Relaxed structures from a DFT study of one C atom on free-standing monolayer h-BN with a four-atom hole (one N and its three neighbours)

They can include metastable forms, forms that only their symmetry keeps from distorting, and reference structures, such as a clean host or a free molecule. Many lattices were held, and may come from another functional. Learned potentials proposed many of the starting structures, and made any amorphous part.

A sheet (33 B, 1 C and 35 N atoms), relaxed in r2SCAN+rVV10:
69
Lattice="14.9898 0 0 -7.4949 12.9816 0 0 0 14" pbc="T T F"
N 2.429 0.033 7.007
N 9.984 -0.001 7.014
N 12.465 0.051 7.013
B 3.751 0.728 7.015
B 6.23 0.706 7.019
B 8.734 0.712 7.015
B 11.248 0.742 7.008
C 1.359 0.788 7.01
N 1.242 2.092 7.015
N 6.219 2.148 7.02
N 13.665 2.117 7.001
N 3.727 2.153 7.02
N 8.713 2.153 7.009
N 11.193 2.174 6.999
B -0.105 2.788 7.009
B 12.458 2.846 6.996
B 2.506 2.888 7.019
B 4.99 2.881 7.02
B 7.474 2.873 7.011
B 9.96 2.881 6.998
N -0.031 4.263 7.009
N 2.47 4.305 7.02
N 4.969 4.312 7.017
N 7.468 4.311 7.002
N 9.965 4.32 6.989
N 12.467 4.309 6.991
B -1.277 5.018 6.998
B 1.206 5.019 7.013
B 3.726 5.043 7.016
B 6.225 5.036 7.005
B 8.722 5.035 6.99
B 11.219 5.034 6.986
N -1.269 6.471 6.996
N 1.225 6.468 7.009
N 3.725 6.48 7.011
N 6.22 6.468 6.996
N 8.724 6.469 6.981
N 11.221 6.479 6.981
B -2.522 7.2 6.989
B -0.024 7.2 7.004
B 2.481 7.21 7.01
B 4.983 7.207 7.002
B 7.475 7.183 6.986
B 9.968 7.2 6.98
N -0.016 8.647 7.006
N 4.991 8.646 7
N 7.478 8.604 6.985
N 9.964 8.643 6.982
N -2.527 8.65 6.993
N 2.497 8.66 7.009
B -3.79 9.369 6.991
B -1.274 9.364 7.003
B 1.243 9.373 7.01
B 3.769 9.399 7.006
B 6.266 9.368 6.992
B 8.691 9.365 6.986
N -3.823 10.826 7
N -1.283 10.811 7.01
N 1.253 10.815 7.013
N 3.804 10.85 7.008
N 6.281 10.769 6.993
N 8.661 10.775 6.994
B -5.137 11.5 6.999
B -2.548 11.519 7.009
B -0.011 11.526 7.015
B 2.53 11.547 7.013
B 5.16 11.632 7.004
N -2.534 12.97 7.017
N -0.021 12.969 7.019

A sheet (33 B, 1 C and 35 N atoms, net moment 2 μB), relaxed in r2SCAN+rVV10:
69
Lattice="14.9898 0 0 -7.4949 12.9816 0 0 0 14" pbc="T T F"
N 4.992 0.009 6.996
N 7.494 0.002 7.001
N 9.997 0.009 7.005
N 2.493 0.07 6.994
N 12.495 0.068 7.001
B 3.73 0.749 6.993
B 6.244 0.727 6.998
B 8.745 0.727 7.004
B 11.259 0.749 7.005
N 1.307 2.139 6.994
N 13.683 2.137 7.002
N 3.782 2.181 6.991
N 6.254 2.17 6.996
N 8.736 2.169 7.004
N 11.208 2.18 7.009
B 0 2.677 6.998
B 2.514 2.849 6.992
B 12.476 2.848 7.005
B 5.011 2.894 6.992
B 7.495 2.889 6.999
B 9.979 2.894 7.007
N 0 4.241 6.999
N 2.502 4.315 6.992
N 5.003 4.339 6.991
N 7.495 4.337 6.997
N 9.987 4.338 7.004
N 12.487 4.314 7.004
B -1.24 4.996 7.002
B 1.24 4.996 6.996
B 3.745 5.041 6.991
B 11.245 5.04 7.004
B 6.246 5.05 6.993
B 8.744 5.05 6.999
N -3.747 6.493 7.001
N -1.245 6.467 7.001
N 1.244 6.467 6.997
N 3.746 6.493 6.992
N 6.245 6.5 6.991
N 8.745 6.5 6.996
B -2.492 7.206 7.001
B -0.001 7.197 7
B 2.491 7.206 6.995
B 4.991 7.211 6.991
B 7.495 7.198 6.993
B 9.998 7.211 6.998
N -5.004 8.669 6.996
N -2.508 8.665 7
N -0.001 8.65 7
N 2.506 8.665 6.997
N 5.002 8.668 6.992
N 7.494 8.656 6.992
B 6.248 9.347 6.993
B 8.74 9.347 6.994
B -3.754 9.407 6.998
B -1.251 9.381 7
B 1.248 9.38 7
B 3.752 9.406 6.996
N -1.259 10.823 7
N 1.257 10.823 7.002
N 6.306 10.839 6.995
N 8.682 10.84 6.994
N -3.791 10.857 6.996
N 3.789 10.855 6.999
C 7.493 11.391 6.995
B -0.001 11.544 7.001
B -2.513 11.557 6.997
B 2.511 11.557 7.002
B -5.032 11.658 6.995
B 5.03 11.656 6.998
